{"compound": "MgO2Sr", "space_group": "P3_121", "method": "DFT (LDA)", "remark": "doubtful", "harmonic average of the effective mass of holes over crystal directions [m0]": 3.221}
{"compound": "CaN2Sn", "space_group": "I-42d", "method": "r²SCAN+D3(BJ)-ATM", "harmonic average of the effective mass of holes over crystal directions [m0]": 0.770}
{"compound": "ordered MgSn0.75Ge0.25As2", "space_group": "P1", "method": "DFT-r2SCAN", "harmonic average of the effective mass of holes over crystal directions [m0]": 0.251}
{"compound": "Cs4PbSb4Sn3", "space_group": "P3m1", "method": "DFT-PBEsol", "harmonic average of the effective mass of holes over crystal directions [m0]": 0.198, "G_VRH [GPa]": 11.71, "E_Hill [GPa]": 29.88, "stiffness matrix element C11 [GPa]": 43.78, "stiffness matrix element C12 [GPa]": 14.06, "stiffness matrix element C13 [GPa]": 14.90}
{"compound": "BrCa2P", "space_group": "R-3m", "method": "DFT-PBEsol", "harmonic average of the effective mass of holes over crystal directions [m0]": 0.664, "G_VRH [GPa]": 23.64, "E_Hill [GPa]": 58.77, "stiffness matrix element C11 [GPa]": 78.84, "stiffness matrix element C12 [GPa]": 23.09}
{"compound": "AgAuAl2Se4", "space_group": "I-4", "method": "DFT-PBEsol", "harmonic average of the effective mass of holes over crystal directions [m0]": 0.220, "Γ-point frequency of the computational cell's topmost phonon branch [cm^-1]": 347.3}
{"compound": "Al2Cd2Te6Zn", "space_group": "P1", "method": "SG4", "harmonic average of the effective mass of holes over crystal directions [m0]": 0.419}
{"compound": "Br2Cl2ORbV", "space_group": "C2", "method": "DFT-r2SCAN", "remark": "doubtful", "harmonic average of the effective mass of holes over crystal directions [m0]": 3.162}
{"compound": "FrHgLiSeTe", "space_group": "C222_1", "method": "DFT-PBEsol", "harmonic average of the effective mass of holes over crystal directions [m0]": 0.276, "G_VRH [GPa]": 11.32, "E_Hill [GPa]": 29.03, "Γ-point frequency of the computational cell's topmost phonon branch [cm^-1]": 284.9, "FrLiHgSe2–FrLiHgTe2 mixing energy (I-4m2 endmembers as reference) [meV per atom]": 8.632, "Poisson's ratio ν_H in the Hill approximation": 0.282}
{"compound": "MgO8SnSrTi2", "space_group": "Cm", "method": "LAK", "harmonic average of the effective mass of holes over crystal directions [m0]": 2.427}
{"compound": "Sr2CdC3N6", "space_group": "C2/m", "method": "DFT-PBEsol", "harmonic average of the effective mass of holes over crystal directions [m0]": 1.224, "G_VRH [GPa]": 16.61, "E_Hill [GPa]": 46.25, "Γ-point frequency of the computational cell's topmost phonon branch [cm^-1]": 2052, "CdCN2–SrCN2 mixing energy (R-3m endmembers as reference) [meV per atom]": 9.690, "Poisson's ratio ν_H in the Hill approximation": 0.393}
{"compound": "GaSe2Y", "space_group": "Pm", "method": "PBEsol+SOC", "harmonic average of the effective mass of holes over crystal directions [m0]": 0.099}
{"compound": "InGa3BAs5", "space_group": "Cm", "method": "DFT (LDA)", "remark": "doubtful: the gap is so narrow that the bands may be inverted", "harmonic average of the effective mass of holes over crystal directions [m0]": 0.055}
{"compound": "RbNa2H2F", "space_group": "I4/mmm", "method": "DFT-PBEsol", "harmonic average of the effective mass of holes over crystal directions [m0]": 1.544, "G_VRH [GPa]": 13.81, "E_Hill [GPa]": 34.89, "stiffness matrix element C11 [GPa]": 46.84, "stiffness matrix element C12 [GPa]": 20.63}
{"compound": "GeO4Ti", "space_group": "I-4m2", "method": "rev-vdW-DF2", "remark": "doubtful", "harmonic average of the effective mass of holes over crystal directions [m0]": 1.958}
{"compound": "AsBa3Br3P2Sr3", "space_group": "Cm", "method": "GAM", "remark": "doubtful", "harmonic average of the effective mass of holes over crystal directions [m0]": 2.638}
{"compound": "AuBaO4", "space_group": "P-1", "method": "TASK", "remark": "doubtful", "harmonic average of the effective mass of holes over crystal directions [m0]": 2.527}
{"compound": "KSrHgBi", "space_group": "F-43m", "method": "HLE16", "harmonic average of the effective mass of holes over crystal directions [m0]": 0.578}
{"compound": "CsKAuBi", "space_group": "Ama2", "method": "AM05", "remark": "doubtful", "harmonic average of the effective mass of holes over crystal directions [m0]": 1.034}
{"compound": "Rb3SbSe4", "space_group": "I-43m", "method": "DFT-PBEsol", "harmonic average of the effective mass of holes over crystal directions [m0]": 1.506, "stiffness matrix element C11 [GPa]": 29.46, "stiffness matrix element C12 [GPa]": 5.09, "stiffness matrix element C44 [GPa]": -1.53}
{"compound": "O8Se2SnTl2", "space_group": "R-3m", "method": "DFT (LDA)", "harmonic average of the effective mass of holes over crystal directions [m0]": 2.400}
{"compound": "ordered MgS0.25Te0.75", "space_group": "Pmn2_1", "method": "DFT (LDA)", "harmonic average of the effective mass of holes over crystal directions [m0]": 0.778}
{"compound": "CaCu2SiTe4", "space_group": "I-42m", "method": "PBEsol+U+D4", "harmonic average of the effective mass of holes over crystal directions [m0]": 0.475}
{"compound": "KSbTe2", "space_group": "R-3m", "method": "HLE17", "remark": "doubtful", "harmonic average of the effective mass of holes over crystal directions [m0]": 1.337}